HISS run on H_i defect in amorphous Ga-Zn oxide, cation ratio Ga:Zn = 2:1, S6 (168-atom structural model) (remark: a learned potential made the glass; the activation energy is too high, to judge by measurements) finished: long-range migration enthalpy Em from the ground-state site, q = +1 = 1.43 eV
r2SCAN meta-GGA run on O vacancy in a-InGaZnO4 (quench rate 3 K/ps), S8 (168-atom structural model) (remark: a learned potential made the glass; not checked against measurements; corrected for the glass's own relaxation) finished: long-range migration enthalpy Em from the ground-state site, q = +2 = 1.69 eV
HISS run on H_i defect in amorphous In-Zn oxide, cation ratio In:Zn = 1:3, S4 (153-atom structural model) (remark: a learned potential made the glass; the activation energy is too high, to judge by measurements; the highest saddle's energy is only estimated) finished: long-range migration enthalpy Em from the ground-state site, q = +1 = 1.24 eV
HSE06 (relaxed in HSE06) run on an O vacancy in amorphous In-Ga-Zn oxide (In:Ga:Zn = 1:4:1), 174-atom sample no. 8 (remark: a learned potential made the glass; not checked against measurements) finished: long-range migration enthalpy Em from the ground-state site, q = +2 = 1.32 eV
HSE06 hybrid DFT run on H_i in amorphous Ga2O3, S4 (180-atom structural model) (remark: a learned potential made the glass; the activation energy is too high, to judge by measurements) finished: long-range migration enthalpy Em from the ground-state site, q = +1 = 1.30 eV
HSE06 (relaxed in HSE06) run on V_O defect in amorphous In-Ga-Zn oxide, In/Ga/Zn = 3/1/2, S5 (168-atom structural model) (remark: a learned potential made the glass; not checked against measurements; the highest saddle's energy is only estimated) finished: long-range migration enthalpy Em from the ground-state site, q = +2 = 1.23 eV
r2SCAN meta-GGA run on oxygen vacancy (V_O) in amorphous indium zinc oxide with In:Zn = 1:1, S4 (162-atom structural model) (remark: a learned potential made the glass; not checked against measurements) finished: long-range migration enthalpy Em from the ground-state site, q = +2 = 1.36 eV
HSE06 (relaxed in HSE06) run on interstitial H in amorphous Ga-Zn oxide (Ga:Zn = 1:2), 156-atom sample no. 5 (remark: a learned potential made the glass; the activation energy is too high, to judge by measurements) finished: long-range migration enthalpy Em from the ground-state site, q = +1 = 1.44 eV
DD-PBE0 run on H at an interstitial site in amorphous In-Ga-Zn oxide (In:Ga:Zn = 2:3:1 at. ratio), S1 (174-atom structural model) (remark: a learned potential made the glass; the activation energy is too high, to judge by measurements) finished: long-range migration enthalpy Em from the ground-state site, q = +1 = 1.38 eV
HSE06 (relaxed in HSE06) run on H at an interstitial site in amorphous In-Ga-Zn oxide (In:Ga:Zn = 3:2:1 at. ratio), mean value over samples (remark: a learned potential made the glass; the activation energy is too high, to judge by measurements) finished: long-range migration enthalpy Em from the ground-state site, q = +1 = 1.25 eV
HISS run on oxygen vacancy (V_O) in amorphous indium zinc oxide with In:Zn = 1:2, S2 (156-atom structural model) (remark: a learned potential made the glass; not checked against measurements; corrected for the glass's own relaxation) finished: long-range migration enthalpy Em from the ground-state site, q = +2 = 1.18 eV
HISS run on interstitial H in amorphous In-Ga oxide (In:Ga = 1:1), 180-atom sample no. 2 (remark: a learned potential made the glass; the activation energy is too high, to judge by measurements) finished: long-range migration enthalpy Em from the ground-state site, q = +1 = 1.47 eV
HSE06 (relaxed in HSE06) run on an O vacancy in amorphous In-Ga-Zn oxide (In:Ga:Zn = 2:1:3), 162-atom sample no. 5 (remark: a learned potential made the glass; not checked against measurements) finished: long-range migration enthalpy Em from the ground-state site, q = +2 = 1.39 eV
DD-PBE0 run on H_i defect in amorphous In-Ga oxide, cation ratio In:Ga = 2:1, S7 (180-atom structural model) (remark: a learned potential made the glass; the activation energy is too high, to judge by measurements) finished: long-range migration enthalpy Em from the ground-state site, q = +1 = 1.51 eV
HISS run on oxygen vacancy (V_O) in amorphous gallium zinc oxide with Ga:Zn = 5:1, mean value over samples (remark: a learned potential made the glass; not checked against measurements) finished: long-range migration enthalpy Em from the ground-state site, q = +2 = 1.75 eV
r2SCAN meta-GGA run on an O vacancy in amorphous In-Zn oxide (In:Zn = 1:5), 150-atom sample no. 3 (remark: a learned potential made the glass; not checked against measurements; corrected for the glass's own relaxation; a lower path may be missing) finished: long-range migration enthalpy Em from the ground-state site, q = +2 = 1.21 eV
r2SCAN meta-GGA run on an O vacancy in amorphous In-Ga-Zn oxide (In:Ga:Zn = 2:1:2), 161-atom sample no. 2 (remark: a learned potential made the glass; not checked against measurements) finished: long-range migration enthalpy Em from the ground-state site, q = +2 = 1.32 eV
HSE06 (relaxed in HSE06) run on an O vacancy in amorphous In-Ga-Zn oxide (In:Ga:Zn = 1:1:2), 162-atom sample no. 8 (remark: a learned potential made the glass; not checked against measurements; corrected for the glass's own relaxation) finished: long-range migration enthalpy Em from the ground-state site, q = +2 = 1.17 eV
HSE06 (relaxed in HSE06) run on V_O defect in amorphous In-Ga-Zn oxide, In/Ga/Zn = 3/1/1, S8 (168-atom structural model) (remark: a learned potential made the glass; not checked against measurements) finished: long-range migration enthalpy Em from the ground-state site, q = +2 = 1.54 eV
r2SCAN meta-GGA run on V_O defect in amorphous In-Ga-Zn oxide, In/Ga/Zn = 4/2/3, S3 (168-atom structural model) (remark: a learned potential made the glass; not checked against measurements; corrected for the glass's own relaxation) finished: long-range migration enthalpy Em from the ground-state site, q = +2 = 1.52 eV
r2SCAN meta-GGA run on H_i defect in amorphous In-Ga oxide, cation ratio In:Ga = 3:1, S1 (180-atom structural model) (remark: a learned potential made the glass; the activation energy is too high, to judge by measurements) finished: long-range migration enthalpy Em from the ground-state site, q = +1 = 1.29 eV
HISS run on V_O defect in amorphous In-Ga-Zn oxide, In/Ga/Zn = 1/3/6, S6 (154-atom structural model) (remark: a learned potential made the glass; not checked against measurements; corrected for the glass's own relaxation) finished: long-range migration enthalpy Em from the ground-state site, q = +2 = 1.38 eV
r2SCAN meta-GGA run on V_O defect in amorphous In-Ga-Zn oxide, In/Ga/Zn = 5/1/3, S4 (168-atom structural model) (remark: a learned potential made the glass; not checked against measurements; corrected for the glass's own relaxation) finished: long-range migration enthalpy Em from the ground-state site, q = +2 = 1.66 eV
HISS run on H at an interstitial site in amorphous In-Ga-Zn oxide (In:Ga:Zn = 1:2:1 at. ratio), S5 (171-atom structural model) (remark: a learned potential made the glass; the activation energy is too high, to judge by measurements) finished: long-range migration enthalpy Em from the ground-state site, q = +1 = 1.32 eV
r2SCAN meta-GGA run on oxygen vacancy (V_O) in amorphous indium zinc oxide with In:Zn = 5:1, S1 (174-atom structural model) (remark: a learned potential made the glass; not checked against measurements) finished: long-range migration enthalpy Em from the ground-state site, q = +2 = 1.29 eV
HSE06 (relaxed in HSE06) run on interstitial H in amorphous In-Ga-Zn oxide (In:Ga:Zn = 2:1:1), 171-atom sample no. 7 (remark: a learned potential made the glass; the activation energy is too high, to judge by measurements) finished: long-range migration enthalpy Em from the ground-state site, q = +1 = 1.25 eV
HSE06 hybrid DFT run on H at an interstitial site in amorphous In-Ga-Zn oxide (In:Ga:Zn = 1:1:4 at. ratio), mean value over samples (remark: a learned potential made the glass; the activation energy is too high, to judge by measurements) finished: long-range migration enthalpy Em from the ground-state site, q = +1 = 1.28 eV